Simulation summary

TiO2-B, Bi_Ti defect (5-fold site), 1 out of 12 by r2SCAN => substitution energy E_sub 8.41 eV
Al2In4NP5 (space group Pm, no. 6), Ge_Al defect (site 2 of 2), 1 out of 4 by optB88-vdW (remark: doubtful: it includes the strain energy of another functional's geometry) => substitution energy E_sub 1.76 eV